DFT results

We ran r2SCAN+D3(BJ) on GaCl in #12 ([100]–[010] shear strain: +1.2%) and found that its wavenumber of the lowest-lying optical phonon at the Brillouin zone centre (negative if imaginary) is 61.14 1/cm.
When Al<sub>2</sub>AsSbO<sub>8</sub> in #65 is calculated with HSE, the calculated band gap E<sub>g</sub> is 3.80 eV.
We ran r2SCAN+D3(BJ) on V2Te in P4/nmm and found that its wavenumber of the lowest-lying optical phonon at the Brillouin zone centre (negative if imaginary) is 23.32 1/cm.
We ran GGA-PBEsol on Y<sub>3</sub>NiGa<sub>3</sub>Si<sub>2</sub> in #189 (remark: without LO-TO splitting) and found that its highest optical phonon frequency at Γ is 325 1/cm.